Computed values

| Crystal | Space group | System | Functional | Result |
|---|---|---|---|---|
| HfTa2C2 | Immm | - | r²SCAN | shear elastic modulus 145 GPa; Young's modulus 359 GPa |
| ordered SnTe₀.₅S₀.₅ | Pmn2₁ | - | HSE06 | calculated bandgap 0.9 eV |
| ZnTiN2 | P3m1 | - | r2SCANh, of the electrons alone, at long wavelengths | birefringence magnitude 0.439; refractive index (RI) 3.081 |
| silver mercury aluminum telluride (AgHg₂AlTe₄) | I4̄ | - | r²SCAN | compression modulus 43 GPa |
| calcium dicarbide | Pa3̄ | temperature: 600, bands: hse06, doping: 21 | Boltzmann transport with scattering in proportion to the density of states (r2SCAN's bands fitted to HSE06's, with spin-orbit coupling) | Seebeck coefficient at 600 K and an electron concentration of 10²¹ cm⁻³ with a scattering rate proportional to the density of states -51 μV K⁻¹; thermopower at 600 K for hole doping of 10²¹ cm⁻³ in the DOS scattering model 225 μV K⁻¹ |
| Ge₂Li₂S₅ | Pmm2 | - | r2SCAN+D4 | compression modulus 35 GPa |
| ScSe | P63/mmc | - | r²SCAN | lowest principal value of ρ_e-ph at 300 K from the r2SCAN functional 23.27 μΩ-cm; ρ_max/ρ_min over crystal directions in r2SCAN 1.94; phonon contribution to the electrical resistivity at 77 K (Ziman formula) 4.77 μΩ-cm; temperature coefficient of resistivity (TCR) due to electron-phonon scattering at 300 K, calculated with r2SCAN 0.369 % per K; Drude mean free time of electrons at 300 K from the r2SCAN functional 11.1 fs; r2SCAN plasma frequency 3.59 eV |
| WO2(SeO3) | P21/m | - | r2SCAN+D4 | compression modulus 61 GPa |